Calculations on La₂AlSi₂ (Immm) (in the unit cell of La₂InSi₂) with HSE06 yield a density of states within about 0.2 eV of the Fermi level of 0.586 states/eV per atom.
With LDA, we obtain for HfPt₂ (Cmcm) a density of states within about 0.2 eV of the Fermi level of 0.607 states/eV per atom.